Computed values

1. Σ3 (112)[1-10] symmetric tilt CSL boundary in CsCl-type RuAl with Ru substituted by Si, substitutional at the most open Ru site, one solute per 0.87 nm²: r2SCAN (remark: not checked against measurements; the host has moments that may be an artifact) bulk-to-segregation-site energy difference for the solute, substitutional in bulk RuAl as reference (negative = exothermic segregation) -0.24 eV
2. Al-site Co at the commensurate RuAl(110)/TiN(111) heterointerface, Ti-terminated on the TiN side, solute replacing the most compressed Al atom, one per 1.64 nm², 13:21 surface-cell coincidence, 11.3° rotation, strain on TiN 1.7% and -1.2%: r2SCAN (remark: not checked against measurements; an idealized interface, with no sites tried inside the TiN) bulk-to-segregation-site energy difference for the solute, substitutional in bulk RuAl as reference (negative = exothermic segregation) 0.03 eV
3. Ti substituting for Al at the metastable form of the coincidence interface of RuAl(110) with O-terminated α-quartz SiO2(0001), one solute atom per 1.26 nm², matched at 10:6 surface cells, rotated by 0°, SiO2 strained by 1.1% and -1%: r2SCAN (remark: not checked against measurements; an idealized interface, with no sites tried inside the SiO2; the partner has distorted; the clean interface may be only metastable; may not be fully relaxed; the host has moments that may be an artifact; the interface was relaxed in a higher electronic state) E_seg at the most stable segregation site, relative to a substitutional site in bulk RuAl (negative if bound) 0.03 eV
4. Cu on the Ru site at the coincidence interface between RuAl(110) and Si-terminated 3C-SiC(111), solute replacing Ru, d = 3.2 Å from the interface plane, solute density 1/1.64 nm⁻², coincidence cell 13:20, twist 16.1°, ε(SiC) = 0.8%, -1.3%: r2SCAN (remark: not checked against measurements; an idealized interface, with no sites tried inside the SiC; the host has moments that may be an artifact) bulk-to-segregation-site energy difference for the solute, substitutional in bulk RuAl as reference (negative = exothermic segregation) -0.02 eV